Simulation summary

r²SCAN with HSE06 band edges predicts that Rh on Sr's site in cubic SrTiO3 in Pm-3m (with the pure elements as reservoirs) (remark: not checked against measurements) has a formation energy with the Fermi level at midgap of 6.91 eV and a most stable charge state with the Fermi level at midgap of 1 e.

r²SCAN with HSE06 band edges predicts that Ta on Zn's site in MgZnO2 in Pmc21 (an ordered alloy, with the pure elements as reservoirs) (remark: a lower state may be missing; an unsure finite-size correction; not checked against measurements) has a formation energy with the Fermi level at midgap of -3.15 eV and a most stable charge state with the Fermi level at midgap of 3 e.

rev-vdW-DF2 with HSE06 band edges gives Mn on Sb's site in rhombohedral Sb2Te3 in R-3m (with the pure elements as reservoirs) (remark: an unsure finite-size correction; not checked against measurements) a formation energy with the Fermi level at midgap of -0.16 eV and a most stable charge state with the Fermi level at midgap of -1 e.

rev-vdW-DF2 with HSE06 band edges gives C on Al's site in luzonite Ga3AlAs4 in P-43m (an ordered alloy, with the pure elements as reservoirs) (remark: not checked against measurements) a formation energy with the Fermi level at midgap of 4.53 eV and a most stable charge state with the Fermi level at midgap of 1 e.

rev-vdW-DF2 with HSE06 band edges gives Ag(Nb) in zeta-niobia (atoms exchanged with reservoirs of the pure elements) (remark: not checked against measurements) a formation energy with the Fermi level at midgap of 11.32 eV and a most stable charge state with the Fermi level at midgap of -2 e.

r²SCAN with HSE06 band edges predicts that Er(Ta) in tantalum(V) nitride in Cmcm (4c Wyckoff site, 6 N neighbors at an average of 2.08 Å, chemical potentials referenced to the elemental phases (Δμ_i = 0)) (remark: a lower state may be missing; the guest's 4f shell is frozen; not checked against measurements) has a formation energy with the Fermi level at midgap of 1.03 eV and a most stable charge state with the Fermi level at midgap of -2 e.

r²SCAN with HSE06 band edges gives Pd(Al) in zincblende aluminium phosphide (atoms exchanged with reservoirs of the pure elements) (remark: not checked against measurements) a formation energy with the Fermi level at midgap of 2.94 eV and a most stable charge state with the Fermi level at midgap of 0.00 e.

rev-vdW-DF2 with HSE06 band edges predicts that Ni(i) in rutile magnesium fluoride in P4_2/mnm (atoms exchanged with reservoirs of the pure elements) (remark: a lower state may be missing; not checked against measurements) has a formation energy with the Fermi level at midgap of 3.86 eV and a most stable charge state with the Fermi level at midgap of 1 e.

r²SCAN with HSE06 band edges gives Fe(Zn) in sphalerite (zinc(II) sulfide) (atoms exchanged with reservoirs of the pure elements) (remark: not checked against measurements) a formation energy with the Fermi level at midgap of 1.11 eV and a most stable charge state with the Fermi level at midgap of 0.00 e.

r²SCAN+rVV10 with HSE06 band edges gives Ge on Te's site in Mg3CdTe4 in P-43m (an ordered alloy, with the pure elements as reservoirs) (remark: not checked against measurements) a formation energy with the Fermi level at midgap of 3.79 eV and a most stable charge state with the Fermi level at midgap of 0.00 e.

r²SCAN+rVV10 with HSE06 band edges predicts that Mo(Ge) in ordered GeSe0.25S0.75 in P-1 (ordered alloy, site 2i, nearest neighbors S ×3, mean distance 2.44 Å, μ set to pure-element values) (remark: not checked against measurements) has a formation energy with the Fermi level at midgap of 0.85 eV and a most stable charge state with the Fermi level at midgap of 0.00 e.

r²SCAN+rVV10 with HSE06 band edges predicts that P(Sb) in stibnite (antimony(III) sulfide) (4c Wyckoff site, 6 S neighbors at an average of 2.84 Å, chemical potentials referenced to the elemental phases (Δμ_i = 0)) (remark: a lower state may be missing; not checked against measurements) has a formation energy with the Fermi level at midgap of 0.65 eV and a most stable charge state with the Fermi level at midgap of 0.00 e.

r²SCAN with HSE06 band edges predicts that W(Al) in ordered Ga0.25Al0.75P in P-43m (ordered alloy, chemical potentials referenced to the elemental phases) (remark: not checked against measurements) has a formation energy with the Fermi level at midgap of 3.43 eV and a most stable charge state with the Fermi level at midgap of 1 e.

hybrid DFT (HSE06) gives Zn(Al) in ordered In0.25Al0.75As in P-43m (ordered alloy, chemical potentials referenced to the elemental phases) (remark: not checked against measurements) a formation energy with the Fermi level at midgap of 0.66 eV, a most stable charge state with the Fermi level at midgap of -1 e, a defect formation energy at the valence band maximum (q = 0) of 1.46 eV and a defect formation energy at the valence band maximum (q = -1) of 1.74 eV.

hybrid DFT (HSE06) predicts that Nb(Mg) in ordered Mg0.25Zn0.75Se in P-43m (ordered alloy, chemical potentials referenced to the elemental phases) (remark: a hybrid suits this metal reservoir poorly; not checked against measurements) has a formation energy with the Fermi level at midgap of 2.33 eV, a most stable charge state with the Fermi level at midgap of 1 e, a defect formation energy at the valence band maximum (q = +3) of 0.22 eV, a defect formation energy at the valence band maximum (q = +2) of 0.38 eV, a defect formation energy at the valence band maximum (q = +1) of 1.01 eV and a defect formation energy at the valence band maximum (q = 0) of 3.43 eV.

rev-vdW-DF2 with HSE06 band edges gives Pb(Al) in ordered Ga0.125Al0.875N in Cm (chemically ordered alloy, 2a site, 4 N neighbors, mean bond length 1.90 Å, elemental reservoirs) (remark: not checked against measurements) a formation energy with the Fermi level at midgap of 6.44 eV and a most stable charge state with the Fermi level at midgap of 1 e.

r²SCAN with HSE06 band edges gives Br(Se) in ordered ZnSe0.25S0.75 in P-43m (ordered alloy, chemical potentials referenced to the elemental phases) (remark: not checked against measurements) a formation energy with the Fermi level at midgap of 0.33 eV and a most stable charge state with the Fermi level at midgap of 1 e.

rev-vdW-DF2 with HSE06 band edges predicts that Mo on Al's site in InAl3P4 in P-43m (an ordered alloy, with the pure elements as reservoirs) (remark: not checked against measurements) has a formation energy with the Fermi level at midgap of 3.15 eV and a most stable charge state with the Fermi level at midgap of 1 e.

r²SCAN with HSE06 band edges gives Cl on As's site in Ga7AlAs8 in F-43m (an ordered alloy, on the 16e site with 4 Ga neighbours at a mean 2.46 Å, with the pure elements as reservoirs) (remark: not checked against measurements) a formation energy with the Fermi level at midgap of 0.85 eV and a most stable charge state with the Fermi level at midgap of 2 e.

hybrid DFT (HSE06) gives Au(i) in ordered PbZr0.5Ti0.5O3 in R3m (atoms exchanged with reservoirs of the pure elements) (remark: a lower state may be missing; not checked against measurements) a formation energy with the Fermi level at midgap of 4.08 eV, a most stable charge state with the Fermi level at midgap of 1 e, a defect formation energy at the valence band maximum (q = +3) of -1.23 eV, a defect formation energy at the valence band maximum (q = +1) of 2.12 eV and a defect formation energy at the valence band maximum (q = -1) of 7.75 eV.

rev-vdW-DF2 with HSE06 band edges gives Co on Zn's site in MgZnSe2 in P-4m2 (an ordered alloy, with the pure elements as reservoirs) (remark: not checked against measurements) a formation energy with the Fermi level at midgap of 1.74 eV and a most stable charge state with the Fermi level at midgap of 0.00 e.

hybrid DFT (HSE06) predicts that Rh on Cd's site in zinc-blende CdS in F-43m (with the pure elements as reservoirs) (remark: a hybrid suits this metal reservoir poorly; not checked against measurements) has a formation energy with the Fermi level at midgap of 1.75 eV, a most stable charge state with the Fermi level at midgap of 0.00 e, a defect formation energy at the valence band maximum (q = +2) of 1.19 eV, a defect formation energy at the valence band maximum (q = +1) of 1.29 eV and a defect formation energy at the valence band maximum (q = 0) of 1.75 eV.

hybrid DFT (HSE06) predicts that Cd(Al) in ordered Ga0.5Al0.5Sb in P-4m2 (ordered alloy, chemical potentials referenced to the elemental phases) (remark: not checked against measurements) has a formation energy with the Fermi level at midgap of 0.67 eV, a most stable charge state with the Fermi level at midgap of -1 e, a defect formation energy at the valence band maximum (q = 0) of 1.04 eV and a defect formation energy at the valence band maximum (q = -1) of 1.22 eV.

hybrid DFT (HSE06) gives Ca on As's site in As2Se3 in C2/m (on the 4i site with 6 Se neighbours at a mean 2.68 Å, with the pure elements as reservoirs) (remark: not checked against measurements) a formation energy with the Fermi level at midgap of -3.65 eV, a most stable charge state with the Fermi level at midgap of -1 e and a defect formation energy at the valence band maximum (q = -1) of -3.14 eV.